According to PBEsol, NiAlSn (F4̄3m) (lattice fixed to that of NiAlGe) has a theoretical band gap of 0.00 eV.
According to r2SCAN, Ag₂Zn₂AlGaSe₆ (P1) has a theoretical band gap of 0.79 eV.
According to LAK, CsPbGeO₃F (P6̄m2) has a theoretical band gap of 3.54 eV.
According to HSE06, Pd₂Ge₂TeSe (P2₁) has a theoretical band gap of 0.00 eV.
According to PBEsol+DMFT, Pt₃Mn₄ (R3) (under 10 GPa pressure) (remark: not the ground state) has a theoretical band gap of 0.00 eV.
At the DD-RSH-CAM level, PtSCl₂ (P1̄) shows a theoretical band gap of 3.50 eV.
At the HSE06 level, KS₃ (C2) shows a theoretical band gap of 2.74 eV.
According to BEEF-vdW, KLaCl₄ (P4/mmm) has a theoretical band gap of 2.85 eV.